Co2NiGa8 in Cmmm
functional: DFT (r2SCAN)
unscreened plasma energy of free electrons: 4.07 eV
least unscreened plasma energy over polarisations: 3.20 eV
lowest plasmon: 14.81 eV
sunlight absorbed by an opaque piece: 41 %
daylight through a 10 nm film: 29 %
width of hyperbolic range: 0.00 eV

ZnSrSi in P6<sub>3</sub>/mmc
functional: DFT (r2SCAN)
unscreened plasma energy of free electrons: 1.77 eV
least unscreened plasma energy over polarisations: 0.95 eV
lowest plasmon: 12.08 eV
sunlight absorbed by an opaque piece: 56 %
daylight through a 10 nm film: 26 %
width of hyperbolic range: 0.00 eV